DFT results

| Formula | Space group | System | Method | Remark | Result |
|---|---|---|---|---|---|
| AuO2 | I41/amd, no. 141 | (001) surface, 7.1-Å-thick slab | GGA-PBE | - | N(E) within ~0.2 eV of EF 1.134 states/eV per atom |
| PbSc2 | P63/mmc, no. 194 | (10-10) surface, 13.3-Å-thick slab | GGA-PBE | - | N(E) within ~0.2 eV of EF 1.639 states/eV per atom |
| hcp Cu | P63/mmc | (11-20) surface, 3.8 Å film | GGA-PBE | - | N(E) within ~0.2 eV of EF 0.298 states/eV per atom |
| CaIn2 | P63/mmc | (11-20) surface, 7.3 Å film | r2SCAN meta-GGA | doubtful | N(E) within ~0.2 eV of EF 0.511 states/eV per atom |
| Ru2VY | P4/mmm, no. 123 | (110) surface, 6.5-Å-thick slab | GGA-PBEsol | - | N(E) within ~0.2 eV of EF 0.863 states/eV per atom |
| ordered Sn0.25Ge0.75 | C2/m, no. 12 | (001) surface, 14.3-Å-thick slab passivated with hydrogen | GGA-PBEsol | - | N(E) within ~0.2 eV of EF 0.031 states/eV per atom; surface energy referenced to the bulk and molecular H2 0.606 J m-2 |
| TiNi | - | (010)-oriented film, ~10 Å thick | GGA-PBEsol | - | N(E) within ~0.2 eV of EF 1.015 states/eV per atom |
| Ta2C | - | (10-10)-oriented film, approximately 8 Å thick, with W on the outermost Ta sites | GGA-PBE | - | N(E) within ~0.2 eV of EF 0.639 states/eV per atom |
| Ta3Ti | Fm-3m | (110) surface, 4.7 Å film | GGA-PBE | - | N(E) within ~0.2 eV of EF 1.350 states/eV per atom |
| hcp Co | - | (10-10) surface, 10.8-Å-thick slab | GGA-PBE | - | N(E) within ~0.2 eV of EF 0.952 states/eV per atom; spin polarisation near the Fermi level -68.96 %; largest local spin magnetic moment μ_spin 1.803 Bohr magnetons |
| MnP-type IrSi | Pnma, no. 62 | (100) surface, 11.1-Å-thick slab | rev-vdW-DF2 | - | N(E) within ~0.2 eV of EF 0.612 states/eV per atom |
| Ta2WMoN4 | Cm | - | BLYP | - | N(E) within ~0.2 eV of EF 0.659 states/eV per atom |
| ReMoS4 | Pm, no. 6 | 2D sheet, 1-layer-thick film | DFT-LDA | - | N(E) within ~0.2 eV of EF 0.519 states/eV per atom |
| 1T-PtSe2 | P-3m1, no. 164 | 2D sheet, layer count 3 | DFT-LDA | doubtful | N(E) within ~0.2 eV of EF 0.175 states/eV per atom |
| D022 Pd3Nb | I4/mmm, no. 139 | - | GGA-PBE | - | N(E) within ~0.2 eV of EF 0.471 states/eV per atom; mean carrier speed at the Fermi energy 4.576 10⁵ m/s |
| TiSi | - | (100)-oriented film, approximately 10 Å thick, with V on the outermost Si sites | DFT-LDA | - | N(E) within ~0.2 eV of EF 0.932 states/eV per atom |
| Nb2AsP | Imm2 | - | PW91 | doubtful | N(E) within ~0.2 eV of EF 0.174 states/eV per atom; mean carrier speed at the Fermi energy 3.101 10⁵ m/s |
| ZnCu | - | (110)-oriented film, approximately 8 Å thick, with Ag on the outermost Cu sites | GGA-PBEsol | - | N(E) within ~0.2 eV of EF 0.375 states/eV per atom |
| Mo5W2 | - | (001)-oriented film, film thickness ~10 Å, {411}-oriented with respect to the parent cubic axes, Ru in place of the outermost Mo | GGA-PBE | - | N(E) within ~0.2 eV of EF 0.916 states/eV per atom |
| YCuOTe | P3m1 | - | PBE+U | - | N(E) within ~0.2 eV of EF 0.149 states/eV per atom |
| WHfCN | P3m1, no. 156 | (11-20) surface, 8.9-Å-thick slab | GGA-PBEsol | - | N(E) within ~0.2 eV of EF 0.550 states/eV per atom |
| WTaSe4 | C2/m, no. 12 | 2D sheet, layer count 2 | WC | - | N(E) within ~0.2 eV of EF 0.530 states/eV per atom |
| Ta2BP | R-3m, no. 166 | (11-20) surface, 8.3-Å-thick slab | GGA-PBEsol | - | N(E) within ~0.2 eV of EF 0.562 states/eV per atom |
| rock-salt YSe | Fm-3m, no. 225 | - | GGA-PBE | - | N(E) within ~0.2 eV of EF 0.475 states/eV per atom; mean carrier speed at the Fermi energy 8.878 10⁵ m/s |
| FeB4 | - | (010) film, about 8 Å thick, with P for the outermost B | GGA-PBE | - | N(E) within ~0.2 eV of EF 0.363 states/eV per atom; spin polarisation near the Fermi level -17.05 %; largest local spin magnetic moment μ_spin 0.856 Bohr magnetons |
| Fe2P-type Pd2Ge | - | (10-10) surface, 17.4-Å-thick slab | GGA-PBE | - | N(E) within ~0.2 eV of EF 0.266 states/eV per atom |
| ordered PtSe1.5Te0.5 | P3m1, no. 156 | - | r2SCAN meta-GGA | - | N(E) within ~0.2 eV of EF 0.254 states/eV per atom |
| NbZr2N3 | P-3m1, no. 164 | (10-10) surface, 11.0-Å-thick slab | GGA-PBEsol | - | N(E) within ~0.2 eV of EF 0.456 states/eV per atom |
| AuH4CoO4 | P-1, no. 2 | - | r2SCAN+rVV10 | doubtful | N(E) within ~0.2 eV of EF 0.196 states/eV per atom; spin polarisation near the Fermi level 78.58 % |
| Al2CuRh | P4/mmm, no. 123 | (110) surface, 6.3-Å-thick slab | RPBE | - | N(E) within ~0.2 eV of EF 0.444 states/eV per atom |
| Fe | Fm-3m, no. 225 | (001) surface, 6.8-Å-thick slab | GGA-PBE | - | N(E) within ~0.2 eV of EF 0.966 states/eV per atom; spin polarisation near the Fermi level -39.37 % |
| MnP-type PtGe | Pnma | (010) surface, 3.7 Å film | DFT-LDA | - | N(E) within ~0.2 eV of EF 0.332 states/eV per atom |